NEt3 adsorbed on amorphous SiO2 with 4.1 Si-CH3 per nm², coverage 0.69 per nm², intact | r2SCAN+rVV10 (remark: one small patch, and a learned potential made the glass) | slab deformation energy: 0.07 eV | E(adsorbate in adsorbed geometry) − E(relaxed free adsorbate): 0.04 eV | interaction term of the adsorption energy, with adsorbate and surface in their deformed geometries: -0.77 eV | E_c^nl contribution to E_ads: -0.57 eV
SiHCl3 adsorbed on bare RuAl(110), coverage 1.00 per nm², intact | r2SCAN+rVV10 (remark: at best metastable, as a reacted form is lower in r2SCAN+rVV10) | slab deformation energy: 0.08 eV | E(adsorbate in adsorbed geometry) − E(relaxed free adsorbate): 0.02 eV | interaction term of the adsorption energy, with adsorbate and surface in their deformed geometries: -1.00 eV | E_c^nl contribution to E_ads: -0.40 eV | zero-point vibrational energy difference upon adsorption: 0.01 eV | maximum harmonic frequency of the adsorbate: 2273 1/cm
Ti(NMe2)4 adsorbed on Mo(110), with half a layer of O in threefold hollows (2×1), coverage 0.89 per nm², intact | r2SCAN+rVV10 (remark: at best metastable, as a reacted form is lower in r2SCAN+rVV10) | slab deformation energy: 0.62 eV | E(adsorbate in adsorbed geometry) − E(relaxed free adsorbate): 2.68 eV | interaction term of the adsorption energy, with adsorbate and surface in their deformed geometries: -5.52 eV | E_c^nl contribution to E_ads: -1.32 eV
atomic H adsorbed on bare zinc-blende ZnS(110), coverage 0.82 per nm² | r2SCAN+rVV10 (remark: a bond of the surface opens) | slab deformation energy: 2.35 eV | interaction term of the adsorption energy, with adsorbate and surface in their deformed geometries: -3.00 eV | E_c^nl contribution to E_ads: 0.01 eV | zero-point vibrational energy difference upon adsorption: 0.23 eV | maximum harmonic frequency of the adsorbate: 2632 1/cm